First-principles data

titanium cobalt antimonide (Ti₂CoSb) (space group #11) | hybrid DFT (HSE06) | DOS near E_F (about ±0.4 eV) 0.434 states/eV per atom
Co-Rh-In compound CoRhIn₄ (space group #47), 1/1 superlattice | vdW-DF3-opt2 | calculated VBM–CBM gap 0.0 eV
CaLaCu2Ge4 (space group Amm2) | HISS | calculated VBM–CBM gap 0.0 eV
CaIrPtGe2 (space group P4/nmm) | hybrid DFT (HSE06) | DOS near E_F (about ±0.4 eV) 0.284 states/eV per atom
Zr2Ti2Mn3Rh (space group P4mm), 2 + 2 superlattice | PBEsol+DMFT (remark: doubtful: the result may owe much to the strain of another method's geometry) | long-time d-shell moment in the paramagnet (maximum over sites) 2.763 μB | largest instantaneous d-shell moment m_inst 3.167 μB
Al₂HfNi₂Pd₂Ti (space group #31), 2/2 superlattice | TM | DOS near E_F (about ±0.4 eV) 0.673 states/eV per atom
Ti-Ir compound Ti₄Ir (space group #87) | DFT (r2SCAN) | D_calc 7.948 g/cm3 | mean nearest-neighbor separation 2.667 Å | unit-cell edge length a 7.203 Å | c-axis length 3.090 Å | mean bond length at the Ir site for 8-fold coordination 2.667 Å
SnS2 (space group I-42d) | WC | heat of formation -0.3 eV atom⁻¹ [experimental value: SnS2 (hexagonal, P-3m1): formation enthalpy -153.6 kJ/mol (298.15 K)]